DFT results

* P4/mmm TaRu(110) on R-3m RbLaO2(10-14): r²SCAN+rVV10 (remark: this method failed a lab check: work of separation) work of separation 1.72 J/m²
* cubic La (111) grown on hexagonal ZnS (10-10) [4H polytype]: r²SCAN+rVV10 shortest distance across 2.93 Å, interface dipole -0.72 eV
* ScRh3 (111) grown on La2Pd2O5 (110): r²SCAN+rVV10 shortest distance across 2.14 Å, interface dipole 3.55 eV
* film of Hf5Ge3 on Ga2AsSb (001): r²SCAN with HSE06 band edges (remark: this method failed its lab check) electron barrier 0.24 eV, hole barrier 0.18 eV
* W (110)–LiYF4 (112) interface: r²SCAN+rVV10 (remark: this method failed a lab check: a work of adhesion's change between two substrates) work of separation 0.71 J/m², work of adhesion (at most twice the metal's surface energy) 0.71 J/m², contact angle 145 degrees
* interstitial Cl at the GeO2/Ge(001) interface, 1.55×10¹⁴ cm⁻²: HSE06 (remark: another sort of site lies lower; a nearly equal site gives another shift; energies inside the oxide are probably several eV too high; an idealized interface; this method failed its lab check) energy relative to the main interface site (as an interstitial, in the interior of Ge) 1.76 eV, energy relative to the main interface site (in place of O, in the interface) -0.31 eV, energy relative to the main interface site (as an interstitial, in the interface) -0.02 eV, energy relative to the main interface site (as an interstitial, in the interior of GeO2) 1.04 eV
* MoGe2 (001) grown on Y5Ge3 (10-10): r²SCAN+rVV10 work of separation 2.70 J/m², shortest distance across 2.68 Å, contact potential 2.26 eV
* crystalline WN on amorphous HfO2 with 4.5 O/nm² between them: r²SCAN (remark: a learned potential made the glass; this method failed its lab check) effective work function 4.780 eV
* Ge (100) with a ZnSnP2 (100) overlayer, coincidence cell 2: r²SCAN+rVV10 with dielectric-dependent hybrid r²SCAN band edges (remark: this method missed its lab check) valence offset (film less substrate) -0.79 eV, conduction offset (film less substrate) 0.38 eV
* Bi3Ni on amorphous SiO2: r²SCAN (remark: a learned potential made the glass) effective work function 4.115 eV, work function of the parted electrode 4.009 eV, unrelaxed work of separation 0.068 J/m²
* crystalline MoNbN2 on amorphous ZrO2 with 2 O/nm² between them: r²SCAN with HSE06 band edges (remark: a learned potential made the glass; doubtful) hole barrier 3.561 eV
* MoC (10-10) grown on ZrRh3 (100): r²SCAN+rVV10 work of separation 5.97 J/m², shortest distance across 2.07 Å, contact potential 0.87 eV
* film of TiSi on Si (001), with Te segregated at the interface: r²SCAN interface energy 1.59 J/m²
* hexagonal CuI (10-10) grown on In2Ge2O7 (111): r²SCAN+rVV10 work of separation 0.51 J/m², shortest distance across 1.92 Å, interface dipole 0.01 eV
* Fd-3m TiW(110) [bcc (110)] on F-43m BeSe(110): r²SCAN+rVV10 shortest distance across 2.41 Å, interface dipole 0.42 eV
* 1L-WSe2 on a Zn (0001) electrode: r²SCAN+rVV10 with HSE06 band edges (remark: this method failed a lab check: a barrier's change between two contacts, against spectra) electron barrier 0.767 eV, hole barrier 0.982 eV